[r2SCAN+D3(BJ)-ATM] Ga2AlPAs2 [P3m1, trigonal]: wavenumber of the lowest-lying optical phonon at the Brillouin zone centre (negative if imaginary) = 63.89 cm-1, mean electronic dielectric constant ε_∞ = 9.611
[DFT-PBE] TiO2 [P42/mnm], on the lattice of GeO2: wavenumber of the lowest-lying optical phonon at the Brillouin zone centre (negative if imaginary) = 15.19 cm-1, mean electronic dielectric constant ε_∞ = 7.799, mean long-wavelength refractive index = 2.793; vs observed: unstrained TiO2 (rutile, P42/mnm): electronic permittivity = 7.3 (square of refractive index), refractive index = 2.75 (at 589 nm)
[DFT-PBEsol] AlGaP2 [P-4m2, tetragonal], -2.25% [110] uniaxial strain, lateral dimensions fixed: wavenumber of the lowest-lying optical phonon at the Brillouin zone centre (negative if imaginary) = 111.5 cm-1
[PET-OMAD-S (machine-learned potential)] In4PAs2Sb [Pmm2, orthorhombic]: wavenumber of the lowest-lying optical phonon at the Brillouin zone centre (negative if imaginary) = 39.85 cm-1
[PET-OMAD-S (machine-learned potential)] HfTiGe2 [Pmn21, orthorhombic]: wavenumber of the lowest-lying optical phonon at the Brillouin zone centre (negative if imaginary) = 93.81 cm-1
[DFT-PBEsol] Ba2YNbO6 [Fm-3m, cubic], -4.5% [111] uniaxial strain, lateral dimensions fixed: wavenumber of the lowest-lying optical phonon at the Brillouin zone centre (negative if imaginary) = -132.4 cm-1
[revPBE] Au2AlSn [P-6m2, hexagonal]: wavenumber of the lowest-lying optical phonon at the Brillouin zone centre (negative if imaginary) = 44.78 cm-1
[DFT-PBEsol] TlAlAs2 [P4/mmm, tetragonal], at p = 4.5 GPa: wavenumber of the lowest-lying optical phonon at the Brillouin zone centre (negative if imaginary) = 60.25 cm-1